According to PBEsol, the Sb_Si defect in NiSi (Pnma, #62) (remark: not checked against measurements) has a formation energy relative to the most stable Sb site in the extreme Ni-rich limit, where a native defect has zero formation energy of 0.00 eV, a formation energy relative to the most stable Sb site in the extreme Si-rich limit, where a native defect has zero formation energy of 0.00 eV and a defect formation energy relative to the lowest-energy Sb site, with chemical potentials halfway between their extremes of 0.00 eV.
According to r2SCAN, the Sb_Al defect in CuAl2 (I4/mcm, #140) (remark: not checked against measurements) has a formation energy relative to the most stable Sb site in the extreme Cu-rich limit, where a native defect has zero formation energy of 0.00 eV, a formation energy relative to the most stable Sb site in the extreme Al-rich limit, where a native defect has zero formation energy of 0.00 eV and a defect formation energy relative to the lowest-energy Sb site, with chemical potentials halfway between their extremes of 0.00 eV.